First-principles data

The ligand transfer F* + Htfac → tfac* + HF (tfac = trifluoroacetylacetonate), which hands tfac to a top Zn atom (originally bonded to 4 F and 1 O) on fluorinated wurtzite ZnO(10-10), with 11.9 F per nm² (1.34 nm² cell) was studied in r2SCAN+rVV10 (remark: the surface is metastable, as it has a lower form), where its O-Zn distance at the transition state (a bond that the reaction forms) equals 1.92 Å, its H-F distance at the transition state (a bond that the reaction forms) equals 1.28 Å, its H-O distance at the transition state (a bond that the reaction breaks) equals 1.08 Å, its F-Zn distance at the transition state (a bond that the reaction breaks, shorter of two) equals 1.94 Å, its F-Zn distance at the transition state (a bond that the reaction breaks, longer of two) equals 2.52 Å and its lower bound on the transition state's imaginary frequency equals 60 cm-1.